{"formula": "tetragonal LiAu2Sb2", "sg": "I4/mmm, No. 139", "case": "under an applied pressure of 2 GPa", "xc": "r2SCAN", "remark": "doubtful: it relaxed to a cell whose proportions differ from the given one's by over 8%", "N(E) within ~0.2 eV of E_F [states/eV per atom]": 0.227}
{"formula": "Hf2TiN3", "sg": "I4/mmm", "xc": "PBE", "N(E) within ~0.2 eV of E_F [states/eV per atom]": 0.340}
{"formula": "tetragonal RuNiSi2", "sg": "P4/mmm, No. 123", "case": "under an applied pressure of 6 GPa", "xc": "PBE", "N(E) within ~0.2 eV of E_F [states/eV per atom]": 0.343, "average v_F [10⁵ m/s]": 4.744}
{"formula": "rhombohedral AlGaSe2Te", "sg": "R3m, No. 160", "xc": "rev-vdW-DF2", "N(E) within ~0.2 eV of E_F [states/eV per atom]": 0.267}
{"formula": "L12 Fe3Ni", "case": "ε_[001] = -0.5%, uniaxial", "xc": "WC", "N(E) within ~0.2 eV of E_F [states/eV per atom]": 1.430, "average v_F [10⁵ m/s]": 2.562, "spin polarization around the Fermi energy [%]": 22.42, "maximum site-projected spin moment [μB]": 1.765}
{"formula": "monoclinic Cu7Zn", "sg": "P2/m, No. 10", "xc": "PBE", "N(E) within ~0.2 eV of E_F [states/eV per atom]": 0.316}
{"formula": "monoclinic Ti4Si3Ge", "sg": "P2/m, No. 10", "case": "ε_[100] = -0.75%, uniaxial", "xc": "PBE", "N(E) within ~0.2 eV of E_F [states/eV per atom]": 0.529, "energy relative to the unstrained structure [meV/atom]": 0.359, "uniaxial stress (+ tensile, − compressive) [GPa]": -0.777}
{"formula": "Y2PdZnSn4", "sg": "P4/mmm", "case": "on the lattice of Y2PdCdSn4", "xc": "LDA", "N(E) within ~0.2 eV of E_F [states/eV per atom]": 0.442}
{"formula": "TaTe2", "sg": "P63/mmc", "xc": "r2SCAN+rVV10", "N(E) within ~0.2 eV of E_F [states/eV per atom]": 0.729}
{"formula": "orthorhombic NaIn", "sg": "Pmmn, No. 59", "xc": "PBEsol", "N(E) within ~0.2 eV of E_F [states/eV per atom]": 0.368}
{"formula": "FeB-type TiSi", "sg": "Pnma", "xc": "r2SCAN", "N(E) within ~0.2 eV of E_F [states/eV per atom]": 0.265}
{"formula": "orthorhombic HfTa2NbC4", "sg": "Cmmm, No. 65", "case": "ε_[100] = +3%, uniaxial", "xc": "LDA", "N(E) within ~0.2 eV of E_F [states/eV per atom]": 0.308}
{"formula": "orthorhombic MgNbSc2", "sg": "Pmm2, No. 25", "case": "under an applied pressure of 8 GPa", "xc": "PBEsol", "remark": "doubtful: the average over energy may be far from the value at the Fermi level itself, and can even change the other way", "N(E) within ~0.2 eV of E_F [states/eV per atom]": 1.134}
{"formula": "trigonal TaSi2C3", "sg": "P3m1, No. 156", "xc": "PBE", "N(E) within ~0.2 eV of E_F [states/eV per atom]": 0.395, "intraband plasma frequency ω_p (isotropic average) [eV]": 2.658, "in-plane Drude plasma frequency [eV]": 2.547, "intraband plasma frequency ω_p (E ∥ c) [eV]": 2.868, "bulk resistivity × MFP, directional mean [10⁻¹⁶ Ω m²]": 20.04, "ρλ perpendicular to the c-axis [10⁻¹⁶ Ω m²]": 24.37}
{"formula": "LaFe2AsN", "sg": "Cmcm", "case": "+2% biaxial strain in the (100) plane", "xc": "PBEsol", "N(E) within ~0.2 eV of E_F [states/eV per atom]": 0.625, "half-trace of the in-plane stress tensor (compression negative) [GPa]": 5.423}
{"formula": "orthorhombic TiNbCo4Al2", "sg": "Pmm2, No. 25", "case": "ε_[001] = -1%, uniaxial", "xc": "PBEsol", "N(E) within ~0.2 eV of E_F [states/eV per atom]": 0.917, "energy relative to the unstrained structure [meV/atom]": 0.450, "uniaxial stress (+ tensile, − compressive) [GPa]": -1.208}